{"formula": "Ti3Nb3CN5", "sg": "P3m1, no. 156", "xc": "TASK", "N(E) within ~0.4 eV of EF [states/eV per atom]": 0.426}
{"formula": "Pd4InSn2Sb", "sg": "I4/mmm", "xc": "GGA-PBEsol", "minimum optical phonon frequency ω_min at the Γ point (imaginary modes negative) [1/cm]": -108.5}